Calculated properties

We ran HSEsol on Pb₈SeS₅Te₂ (space group Fmm2) (remark: doubtful: it includes the strain energy of another functional's geometry) and found that its E_mix (ref. Pb₄Se₃Te and Pb₄S₃Te, both Fmmm) is 1.871 meV atom⁻¹.